Simulation summary

rMS-RPBEl predicts that tetragonal CaAu4Bi4 (space group I4/m, no. 87) (remark: doubtful: it includes the strain energy of another functional's geometry) has an energy of formation of -0.3 eV per atom. r2SCAN meta-GGA gives rhombohedral TaMo2Ni (space group R-3m, no. 166) an energy of formation of 0.3 eV per atom. GGA-PBEsol gives Ba2FeH6 (space group Fm-3m) an energy of formation of -0.5 eV per atom. DFT-LDA predicts that trigonal Nb3CrAl2C2 (space group P3m1, no. 156) (remark: doubtful: it includes the strain energy of another functional's geometry) has an energy of formation of -0.5 eV per atom. HSE06 hybrid DFT predicts that BaIn2Te4 (space group I422) has an energy of formation of -0.9 eV per atom. GGA-PBEsol gives hexagonal HfCuSn (space group P-62m, no. 189) an energy of formation of -0.3 eV per atom. MS-PBEl gives monoclinic Ge2H4O2SSe (space group Pc, no. 7) (remark: doubtful: it includes the strain energy of another functional's geometry) an energy of formation of -0.2 eV per atom. MACE-MPA-0 (machine-learned potential) gives tetragonal Fe3Ni2 (space group P4/mmm, no. 123) an energy of formation of 0.0 eV per atom. GGA-PBEsol predicts that La6InGa (space group P-6m2) has an energy of formation of -0.3 eV per atom. r²SCAN+rVV10 predicts that tetragonal Ti2RuNi2Al5 (space group P4/mmm, no. 123) has an energy of formation of -0.6 eV per atom. SCAN+rVV10 predicts that As2O2Te (space group I4/mmm) has an energy of formation of -0.5 eV per atom. PBEsol+D3 predicts that hexagonal BaBi (space group P6_3/mmc, no. 194) (remark: doubtful: it includes the strain energy of another functional's geometry) has an energy of formation of -0.9 eV per atom. GGA-PBEsol predicts that orthorhombic Ba2Sr2LiZn (space group Amm2, no. 38) has an energy of formation of 0.0 eV per atom. GGA-PBEsol predicts that triclinic AgBiSiSe4 (space group P1, no. 1) has an energy of formation of -0.3 eV per atom. GGA-PBEsol predicts that tetragonal BaRh2Bi2 (space group I4/mmm, no. 139) has an energy of formation of -0.4 eV per atom. DFT-LDA predicts that tetragonal MgSnBi2 (space group I-42d, no. 122) (remark: doubtful: it includes the strain energy of another functional's geometry) has an energy of formation of 0.0 eV per atom.